Simulation summary

Within DFT (LDA), In2GaAlSb4 [Cm] (+4.5% biaxial strain in the (001) plane) is found to have a strain energy of 31.26 meV/atom and a mean in-plane stress σ_∥ (positive = tensile) of 3.453 GPa.